Simulation summary

| formula | system | method | remark | F-In separation at the saddle point (bond formed in the reaction) [angstrom] | Si-O separation at the saddle point (bond formed in the reaction) [angstrom] | Si-F separation at the saddle point (bond broken in the reaction) [angstrom] | lower bound on the barrier's imaginary frequency along the reaction coordinate at the transition state [cm-1] |
|---|---|---|---|---|---|---|---|
| bare bixbyite In₂O₃(111) surface | ligand transfer O* + SiF4 → O-SiF3* + F*, which hands F to a top In atom (originally bonded to 5 O), A = 1.78 nm² per surface cell | r2SCAN+rVV10 | the saddle covers only a later part of the step | 2.16 | 1.63 | 2.54 | 69 |